Computed values

4H-SiC:Bi (P63mc, [Bi] = 1.3×10²¹ cm⁻³, 2.78% of C sites), periodic array of neutral dopants, site beside 4 Si (hexagonal), at the undoped r2SCAN lattice, site symmetry 3m, no spin-orbit coupling
functional: HSE06 on r2SCAN geometries
remark: not checked against measurements; another form is close in energy, and other methods may prefer it; dopant states pin the Fermi level, so the carrier count is an estimate
shift on doping of the lowest level into which the conduction band edge splits (majority spin): -0.418 eV
spectral weight of the lowest level into which the conduction band edge splits (majority spin): 53 %
shift on doping of the second-lowest level into which the conduction band edge splits (majority spin): -0.034 eV
spectral weight of the second-lowest level into which the conduction band edge splits (majority spin): 36 %

otherwise H-terminated Si(110), reaction SnCl2(g) → SnCl2* (addition to dangling bonds; the Sn atom bridges the two sites) at two bonded surface atoms (bare Si and bare Si), 1.25 nm² cell
functional: HSE06-D3(BJ)//r2SCAN+rVV10 with a ωB97M-V cluster correction
remark: not checked against measurements
reaction energy (from the separated reactants to the product): -1.10 eV

hexagonal gallium(III) nitride, germanium-on-gallium substitution adjacent to a gallium vacancy defect, charge 0, spin 1, about C1 symmetry, nucleus: Ga with 4 N at 1.92 to 1.95 Å, 1.93 Å from the atom with the most spin
functional: DD-PBE0 on HSE06 geometries
remark: the isotropic part lacks core polarization
isotropic ⁶⁹Ga hyperfine coupling a: -45.9 MHz
axial ⁶⁹Ga hyperfine coupling b (A∥ = a + 2b): 1.52 MHz

tantalum monocarbide (TaC) in Fm-3m, silver-on-carbon substitution
functional: optB86b-vdW on r2SCAN geometries
remark: not checked against measurements
solution energy (against bulk Ag and diamond): 5.80 eV

unsupported (110) nanosheet of 10 cation layers taken from cubic rock-salt MgO (Fm-3m), in-plane lattice relaxed, with areas as cut, bare
functional: r2SCAN+rVV10
remark: not checked against measurements
mean cation Bader charge in cation layer 1 (counted from the surface, mean of both faces): 1.65 e
mean cation Bader charge in cation layer 2 (counted from the surface, mean of both faces): 1.66 e
mean cation Bader charge in cation layer 3 (counted from the surface, mean of both faces): 1.67 e
mean cation Bader charge in cation layer 4 (counted from the surface, mean of both faces): 1.67 e
mean cation Bader charge in cation layer 5 (counted from the surface, mean of both faces): 1.67 e

SiO2 on Si(001) (model 3), O atom (bonded to 2 Si at 1.63 to 1.64 Å with an angle of 132°; 2.5 Å from the defect's centre; 2.8 Å into the amorphous SiO2 from the interface) at an O vacancy (charge 0; 2.7 Å into the amorphous SiO2 from the interface) in a stack
functional: HSE06 ΔSCF
remark: atoms' shifts narrowly missed their lab check; one small model of the interface
core-level O 1s binding-energy shift (relative to the mean line inside the amorphous SiO2 without the defect): -0.49 eV

baddeleyite-type hafnium dioxide, copper interstitial, in its lowest form at each charge
functional: HSE06 hybrid DFT
remark: not checked against measurements
relaxation volume (charge +1, Fermi level at the valence band top): 6.1 Å³
relaxation volume (charge +1, Fermi level at the conduction band bottom): 6.2 Å³
slope of the formation energy with tensile biaxial strain in the (001) plane (charge +1, Fermi level at the valence band top): -93 meV/%
slope of the formation energy with tensile strain under uniaxial stress along [100] (charge +1, Fermi level at the valence band top): -10 meV/%

gaseous InMe(OMe)2, name: dimethoxo(methyl)indium
functional: ωB97M-V//ωB97X-D3(BJ)
In 5p share of the extra electron's orbital in the relaxed anion: 34 %
In 5s share of the extra electron's orbital in the relaxed anion: 29 %
O 2p share of the extra electron's orbital in the relaxed anion: 13 %
C 2p share of the extra electron's orbital in the relaxed anion: 10 %
share of the extra electron's orbital in the relaxed anion that lies outside the free atoms' occupied shells: 8 %
root-mean-square radius of the extra electron's orbital in the relaxed anion: 2.1 Å

vacancy of Pt beside a vacancy of Se in free-standing monolayer 1T-PtSe2
functional: rev-vdW-DF2
remark: an unsure charge correction; such values missed their lab check
transition level above valence band (+2/+1): -0.74 eV
transition level below conduction band (+2/+1): 2.04 eV
transition level relative to the vacuum level (+2/+1): -6.60 eV
transition level above valence band (-1/-2): 1.96 eV
transition level below conduction band (-1/-2): -0.65 eV
transition level relative to the vacuum level (-1/-2): -3.90 eV

Y-doped 180° (010) domain wall (Y on the Hf site) in the polar orthorhombic Pca2_1 phase of Hf0.5Zr0.5O2, with the tetragonal pattern kept and the polar layers in register, cations ordered in planes that alternate along c, at -2% biaxial strain across the polar axis, charge -1, defect at (0, 0, 0) of the non-polar parent's cell, one defect per 53 Å² of wall
functional: HSE06 on r2SCAN+rVV10 geometries
remark: not checked against measurements; the periodic cell distorts the wall's potential step; uncorrected for its images' field, which can attract the wall
size of its energy difference between the two domains: 0.017 eV

O vacancy in the vicinity of the a-InGaZnO4/a-Al2O3 interface, 1.6 Å into the amorphous InGaZnO4 from interface 2, at a site bonded to 2 In + 2 Zn
functional: r2SCAN meta-GGA
remark: one site in one model; a metastable level in HSE06; the glass itself may hold the carrier; includes a wider rearrangement of the stack; the same calculation in HSE06 missed its lab check
transition level above valence band of amorphous InGaZnO4 (+1/0): 1.41 eV

amorphous Al2O3 on bixbyite In2O3(001), In atom (bonded to 6 O at 2.17 to 2.20 Å; 6.2 Å into the bixbyite In2O3 from the interface) in a stack
functional: r2SCAN ΔSCF on HSE06 geometries
remark: atoms' shifts narrowly missed their lab check; one small model of the interface
core-level In 3d binding-energy shift (relative to the mean line inside the bixbyite In2O3): -0.06 eV

surface of dried amorphous SiO2, with exposed Si atoms under strain and 1.4 free OH per square nanometre, surface Si atom (bonded to 4 O, and to O of the adsorbate; 1.5 Å below the adsorbate-free surface's top heavy atom) beside intact adsorbed benzaldehyde, coverage 0.69 per nm²
functional: HSE06 ΔSCF on r2SCAN+rVV10 geometries
remark: its lab check passed, but had no case like this; one small patch, and a learned potential made the glass; the surface is metastable, as it has a lower form; at best metastable, as a reacted form is lower
core-level Si 2p3/2 binding energy (from the vacuum level of the adsorbate-free surface, calibrated to one measured line): 109.44 eV
core-level Si 2p3/2 binding-energy shift (relative to the substrate's own line): 0.59 eV

H interstitial in low-density amorphous InGaZnO4 (5.53 g/cm³), 168-atom sample no. 1
functional: r2SCAN meta-GGA
remark: a learned potential made the glass; the activation energy is too high, to judge by measurements
long-range migration barrier from the deepest site (charge +1): 1.25 eV

cleavage of the Si–O bond by H3PO4 in water for the Si(OH)2F-OSi(OH)3 cluster model of SiO2, 3 further explicit waters, etchant at 1 mol/L, associative path
functional: LC-ωPBE-D3(BJ)/SMD//B3LYP-D4
remark: this method missed its lab check; the change with temperature is unreliable
log10 of the Eyring rate per bond in s⁻¹ (80 °C, 1 mol/L of etchant): 2.6
log10 of the Eyring rate per bond in s⁻¹ (160 °C, 1 mol/L of etchant): 2.2

HCOOH* → CHOH* + O* on Mo(110) precovered with 10.7 O/nm², 1.12 nm² cell
functional: r2SCAN+rVV10//rev-vdW-DF2
remark: the same calculation in rev-vdW-DF2 missed its lab check on clean surfaces' barriers; the layer rearranges into a lower form than its reference; the layer has a lower arrangement that the search missed; the barrier may be far too high, as the path may not begin at the reactant's lowest pose; counts from the reactant's rearranged layer; the top may be too high, as its layer is in a higher form than the reactant's
activation barrier from the adsorbed reactant: 1.23 eV

polar orthorhombic ZrO2 (space group 29) with cation-site Ba at 3.12% and compensating O vacancies on 1.56% of the O sublattice, (001) film at 0% biaxial strain, one quasi-random Zr31BaO63 cell, uniform polarization reversal with the polar and spacer layers swapping roles
functional: r2SCAN meta-GGA
remark: not checked against measurements
switching barrier: 50.6 meV per formula unit
energy of the reversed state relative to the start, with the dopants left in place: 26.4 meV per formula unit
spontaneous polarization (half the charge switched along c): 46.5 μC/cm²

dissociative electron ionisation of an isolated GeF3Br molecule into GeF2Br⁺, atomic fluorine and 2 outgoing electrons
functional: CCSD(T)//ωB97X-D3(BJ)
remark: not checked against measurements
thermochemical threshold energy at 0 K: 14.42 eV

the reaction W((CH3)3CN)2(N(CH3)2)2* → W(CH3C(CH2)(CH3)N)((CH3)3CN)(N(CH3)2)2* + H* on Si-terminated tetragonal WSi2(112)
functional: harmonic transition-state theory on RPBE//rev-vdW-DF2
log10 of the forward rate constant in s⁻¹ (200 °C): -5.2
log10 of the forward rate constant in s⁻¹ (300 °C): -2.1
log10 of the forward rate constant in s⁻¹ (400 °C): 0.1
log10 of the backward rate constant in s⁻¹ (300 °C, per site at unit coverages): -3.4
log10 of the reaction probability per collision from the gas (300 °C): -25.8

Ru (0001), bare, reaction Ru(tmm)(CO)3 → C7H5O3Ru* + H* (by C-H scission; Ru(tmm)(CO)3 = tricarbonyl(trimethylenemethane)ruthenium) at a full inhibitor layer of methanethiol (bound by MeSH → CH3S* + ½ H2; 6.3 per nm²), less one molecule per cell,, 1.57 nm² cell
functional: rev-vdW-DF2//r2SCAN+rVV10
remark: not checked against measurements; an unconfirmed saddle; the inhibitors move aside, over an unknown barrier
transition-state energy (relative to the separated reactants): 0.38 eV
activation barrier (from the adsorbed state): 0.87 eV
shift of the transition-state energy by the inhibitor (inhibited less uninhibited surface, each at its best site): 3.42 eV

δ-ZnCl2(100), reaction Zn* + 2 Cl* + 2 PMe3(g) → Zn vacancy + ZnCl2(PMe3)2(g) at a top Zn atom (originally bonded to 4 Cl), 1.82 nm² cell
functional: rev-vdW-DF2//r2SCAN+rVV10
remark: not checked against measurements
overall reaction energy per atom removed: 0.32 eV

SiHI2 on CsCl-type RuSi(110) terminated by both Ru and Si
functional: rev-vdW-DF2
remark: this method missed its lab check
formation energy (against HI(g), SiH4(g) and H2(g)): -3.50 eV

HfCp(NMe2)3 adsorbed on bare bixbyite In2O3(111), coverage 0.56 per nm², intact
functional: RPBE-D3//r2SCAN+rVV10
remark: not checked against measurements
adsorption energy (negative if bound): -1.81 eV

a rearranged form of bare β-Ga2O3(010), after adsorbing 7.3 HCl per nm², 1.37 nm² cell
functional: r2SCAN+rVV10
remark: a rebuilt layer, which a real surface needn't reach
number of broken back bonds in the cell: 15

S substituting for Ru at the Σ5 (310)[001] symmetric tilt grain boundary in RuAl with the CsCl structure, one solute atom per 0.84 nm²
functional: RPBE
remark: not checked against measurements
Rice-Wang change in the work of separation per solute atom (negative if embrittling) (solute at its most stable site on either fracture surface): -1.84 eV

the gas-phase reaction Sc(NMe2)3 + H2O → Sc(NMe2)2(OH) + HNMe2
functional: r2SCAN-D4//ωB97M-V
remark: not checked against measurements; the saddle lies below the separated products; the reactants first form a complex; the barrier from the reactants' complex may be much higher
activation enthalpy at 298 K (one step, from separated reactants): -92.3 kJ/mol

cubic BAs in F-43m, interstitial Ti
functional: HSE06 hybrid DFT
distance from the Ti atom to its nearest neighbour, B (charge +2): 2.13 Å
distance from the Ti atom to its nearest neighbour, B (charge 0): 2.05 Å
distance from the Ti atom to its nearest neighbour, B (charge -1): 2.06 Å

the reaction W(CH3C(CH2)(CH3)N)((CH3)3CN)(N(CH3)2)2* → W((CH3)3CN)(N(CH3)2)2* + CH3C(CH2)(CH3)N* on W(110)
functional: RPBE//rev-vdW-DF2
remark: no saddle, as the path falls straight to the products
energy of the proposed path's top above the adsorbed reactant: 0.25 eV

fcc cobalt, tungsten at a substitutional site
functional: DFT (PBEsol)
remark: the same calculation in RPBE missed its lab check
relaxation volume: 2.9 Å³
slope of the formation energy with tensile biaxial strain in the (111) plane: -63 meV/%
slope of the formation energy with tensile strain under uniaxial stress along [100]: -12 meV/%

gas-phase reaction AlEt2Cl → AlEt2 + Cl
functional: ωB97M-V//PBE0-D3(BJ)
remark: not checked against measurements
bond dissociation enthalpy at 298 K: 522.2 kJ/mol
Gibbs energy of reaction at 298 K and 1 bar: 483 kJ/mol
Gibbs energy of reaction at 500 K and 1 bar: 456 kJ/mol
Gibbs energy of reaction at 700 K and 1 bar: 428 kJ/mol

H interstitial in amorphous In-Ga-Zn-O (In:Ga:Zn = 2:3:1), 174-atom sample no. 8
functional: HSE06 hybrid DFT
remark: a learned potential made the glass; the activation energy is too high, to judge by measurements
long-range migration barrier from the deepest site (charge +1): 1.39 eV

freestanding (001)-oriented Hf0.5Zr0.5O2 thin film 4 cation layers thick, cut from the ferroelectric orthorhombic Pca2_1 phase, polar axis c, Hf and Zr in alternate planes, with 2 H2O taken up on each face per 26 Å² cell, faces named by its polarization as cut
functional: LDA on r2SCAN+rVV10 geometries
remark: not checked against measurements; the film left that phase as it relaxed, and what it became depends on the search
excess energy per surface area (mean of both faces, relative to the crystal and free H2O at 0 K): -0.566 J/m²
energy relative to the bulk monoclinic (P21/c) phase and free H2O at 0 K: -189.6 meV per cation